Computed values

Pt-Pd-Al compound Pt4Pd3Al [I4/mmm]; PBEsol; density of states within about 0.2 eV of the Fermi energy 1.099 states/eV per atom; Hill shear modulus 74.43 GPa; Hill-averaged Young's modulus 202.3 GPa; c11 303.3 GPa; c12 221.9 GPa; c13 199.6 GPa
La-Y-Pt compound LaYPt2 [Amm2]; LDA; density of states within about 0.2 eV of the Fermi energy 0.643 states/eV per atom; average v_F 4.935 10⁵ m/s
PdAuAgSn2 [P3m1]; BEEF-vdW; density of states within about 0.2 eV of the Fermi energy 0.349 states/eV per atom
W-Pt compound WPt5 [P-62m], +3% uniaxial strain along [1-100]; HSE06; density of states within about 0.2 eV of the Fermi energy 0.780 states/eV per atom; elastic strain energy 9.062 meV/atom; uniaxial tensile stress (negative in compression) 5.718 GPa
AlB2-type ScZn2; BEEF-vdW; density of states within about 0.2 eV of the Fermi energy 0.769 states/eV per atom; average v_F 4.462 10⁵ m/s
YZn2Si (yttrium zinc silicide) [Amm2]; r2SCAN; density of states within about 0.2 eV of the Fermi energy 0.291 states/eV per atom
Hf2ZrCN2 [I4mm]; PBEsol; density of states within about 0.2 eV of the Fermi energy 0.243 states/eV per atom; Hill shear modulus 185.0 GPa; Hill-averaged Young's modulus 450.9 GPa; c11 510.1 GPa; c12 191.7 GPa; c13 112.3 GPa
Si4C3Ge [P-43m], at 3 GPa; MS1; density of states within about 0.2 eV of the Fermi energy 0.124 states/eV per atom
Y3PtGa3Si2 (yttrium platinum gallium silicide) [P-62m]; SOGGA; density of states within about 0.2 eV of the Fermi energy 0.414 states/eV per atom
C15 Cr2Ti; r2SCAN; density of states within about 0.2 eV of the Fermi energy 0.481 states/eV per atom
Ba-La-Ga compound BaLaGa4 [P6/mmm]; HSE06; density of states within about 0.2 eV of the Fermi energy 0.282 states/eV per atom; Hill shear modulus 42.59 GPa; Hill-averaged Young's modulus 101.1 GPa; c11 131.7 GPa; c12 25.21 GPa; c13 21.96 GPa
CN2Nb2Zr [I4mm]; HSE06; density of states within about 0.2 eV of the Fermi energy 0.267 states/eV per atom
Zr-Ir-Ga compound ZrIr2Ga [I4/mmm]; LAK; density of states within about 0.2 eV of the Fermi energy 0.224 states/eV per atom; average v_F 8.857 10⁵ m/s
NiAgCu2 [I-4m2]; vdW-DF; density of states within about 0.2 eV of the Fermi energy 0.516 states/eV per atom; average v_F 5.162 10⁵ m/s
HfTi3N4 (hafnium titanium nitride) [Pmm2]; LDA; density of states within about 0.2 eV of the Fermi energy 0.343 states/eV per atom
CoAg2Cu [P4/mmm]; WC; density of states within about 0.2 eV of the Fermi energy 0.903 states/eV per atom; average v_F 3.209 10⁵ m/s; spin polarization near E_F -66.63 %; largest on-site spin moment 1.829 μB
Sc2SiTe [R-3m], +1% biaxial strain in the (10-10) plane; WC; density of states within about 0.2 eV of the Fermi energy 0.212 states/eV per atom; average v_F 5.424 10⁵ m/s
MnCoTe [F-43m]; PBEsol; density of states within about 0.2 eV of the Fermi energy 0.415 states/eV per atom; average v_F 4.648 10⁵ m/s; spin polarization near E_F 100 %; largest on-site spin moment 3.448 μB
CN2Nb2W [Amm2], +3% shear strain between [010] and [001]; HSE06; density of states within about 0.2 eV of the Fermi energy 0.080 states/eV per atom; elastic strain energy 6.921 meV/atom; τ_shear 6.989 GPa
Y-Fe-Ni compound Y3FeNi2 [P4/mmm]; HSE06; density of states within about 0.2 eV of the Fermi energy 0.376 states/eV per atom
Zn-Al compound ZnAl3 [I4/mmm]; HSE12; density of states within about 0.2 eV of the Fermi energy 0.310 states/eV per atom; average v_F 16.84 10⁵ m/s
Rh-Au compound Rh2Au3 [I4/mmm]; PBEsol; density of states within about 0.2 eV of the Fermi energy 1.271 states/eV per atom; spin polarization near E_F -16.21 %; Hill shear modulus 53.08 GPa; Hill-averaged Young's modulus 146.8 GPa; c11 284.3 GPa; c12 160.3 GPa
Ca2Mn4PbGe3 (calcium manganese lead germanide) [Amm2], on the lattice of Ba2Mn4PbGe3; PBEsol (remark: doubtful); density of states within about 0.2 eV of the Fermi energy 0.582 states/eV per atom
NbSi [Cmcm], on the lattice of ZrSi; LDA; density of states within about 0.2 eV of the Fermi energy 0.635 states/eV per atom; average v_F 4.614 10⁵ m/s
WCrN [P4/nmm]; r2SCAN; density of states within about 0.2 eV of the Fermi energy 0.416 states/eV per atom
C3Ge2HfSi4 [Cm]; HLE17; density of states within about 0.2 eV of the Fermi energy 0.196 states/eV per atom
Ru3Al2Si (ruthenium aluminum silicide) [Cmmm]; PBEsol; density of states within about 0.2 eV of the Fermi energy 0.583 states/eV per atom; Hill shear modulus 127.2 GPa; Hill-averaged Young's modulus 324.3 GPa; Poisson's ratio (Hill) 0.275; polycrystalline P-wave velocity 7.015 km/s; polycrystalline shear wave velocity 3.909 km/s
TiPtGe [P-6m2]; PBEsol; density of states within about 0.2 eV of the Fermi energy 0.458 states/eV per atom; Hill shear modulus 70.82 GPa; Hill-averaged Young's modulus 188.6 GPa; c11 321.2 GPa; c12 204.1 GPa; c13 104.3 GPa
dicobalt silicide [Fm-3m], +2% biaxial strain in the (001) plane; r2SCAN; density of states within about 0.2 eV of the Fermi energy 1.238 states/eV per atom; average v_F 2.985 10⁵ m/s; spin polarization near E_F -64.91 %; largest on-site spin moment 0.619 μB; elastic strain energy 6.938 meV/atom; average in-plane stress (tensile positive) 4.833 GPa
Cu7In [Fm-3m], on the lattice of Pt7In; LDA (VWN); density of states within about 0.2 eV of the Fermi energy 0.262 states/eV per atom
As3In5N2 [R3m], at 3 GPa; HSE06; density of states within about 0.2 eV of the Fermi energy 0.068 states/eV per atom
Mo-Pd compound MoPd3 [Pmmn]; HISS; density of states within about 0.2 eV of the Fermi energy 0.485 states/eV per atom